Q: What does HSE06 hybrid DFT give for a pair made of a strontium dopant on a hafnium site and a tungsten dopant on a hafnium site in monoclinic hafnium oxide (P2_1/c) (charge +1, spin 1/2, about C1 symmetry, nucleus: W with 7 O at 1.80 to 2.24 Å, part of the defect, 3.87 Å from the atom with the most spin) (remark: this charge is never the stable one)?
A: The site spin magnetisation (Voronoi-cell integration) is -0.001 electrons and the integrated d spin density inside the atomic PAW sphere is -0.001 electrons.

Task: estimate the RPBE//r2SCAN+rVV10 result for the etch step (*O)SiCl3 + HCl(g) + H2O(g) → *OH + H2O(g) + SiCl4(g) (HCl breaking the last Si-O back bond, with H2O as the proton's relay; once the site has reacted with 2 HCl) on (101)-oriented α-cristobalite SiO2 with 4.9 single surface silanol groups per square nanometer (in-plane cell area of 1.63 nm²) (remark: r2SCAN+rVV10 missed its lab check on barriers; a higher saddle may lie on the way; the saddle covers only a later part of the step; the saddle covers only part of the step).
Answer: energy of the transition state with respect to the infinitely separated reactants 2.05 eV and backward activation energy E_a,b (adsorbed products as reference) 2.38 eV